Simulation summary

| Crystal | Space group | Method | Magnetization M [μ_B/atom] |
|---|---|---|---|
| CdI2-type hafnium disulfide | - | HSE06+D3 | 0.00 |
| Sr2MgZn(CN2)4 | Pban | r²SCANh | 0.00 |
| Ti$_{2}$Ge | P$\bar{6}$2m | r²SCAN | 0.00 |
| Au$_{6}$SnGe$_{3}$Si$_{6}$P$_{12}$ | R3m | r²SCAN | 0.00 |
| TcRu$_{5}$B$_{12}$ | P$\bar{6}$2m | PBEsol | 0.00 |
| NiPtS$_{2}$ | I4$_{1}$22 | r²SCAN | 0.00 |
| Pt2Ag2Be | P63/mmc | r²SCAN | 0.00 |
| PbLa2MnS5 | I4/mcm | r²SCAN | 0.00 |
| BeGe2Si3As2 | P-4m2 | r²SCAN | 0.00 |
| chalcopyrite silver aluminum selenide | - | r²SCAN | 0.00 |
| Ca$_{6}$As$_{2}$Se$_{3}$ | C2/m | r²SCAN+rVV10 | 0.00 |
| Na$_{2}$NiSi$_{17}$ | Imma | HSE06 | 0.00 |